Simulation summary

| Crystal | System | Functional | Remark | Shortest bond from adsorbate Mo to surface Si [Å] | Shortest bond from adsorbate Mo to surface Mo [Å] | Shortest bond from adsorbate Cl to surface Si [Å] | Shortest bond from adsorbate O to surface Si [Å] | Shortest bond from adsorbate O to surface Mo [Å] | Longest Mo-Cl bond length within the adsorbate [Å] |
|---|---|---|---|---|---|---|---|---|---|
| MoOCl<sub>2</sub> on Si-terminated tetragonal MoSi<sub>2</sub>(112) with 12.1 preadsorbed O atoms per nm² | surface cell area 1.24 nm² | rev-vdW-DF2 | the surface itself rearranges; the layer rearranges into a higher form than its reference, and a lower one may exist; an adsorbed state may be short-lived; the layer has a lower arrangement that the search missed; may include a further rebuilding of the surface | 2.48 | 3.12 | 2.21 | 1.69 | 2.20 | 2.54 |